| Formula | Space group | Case | Functional | Near-Fermi-level density of states (DOS, window half-width ≈ 0.4 eV) [states/eV per atom] |
|---|---|---|---|---|
| Sc3HfPd4 | R-3m | Nb substituting for Hf, 1 in 4 | HSE06 | 0.554 |
| RuNbO4 | P-421m, no. 113 | nitrogen on the oxygen site (next to 1 Nb and 2 Ru), 1/16 substitution | PBEsol | 0.310 |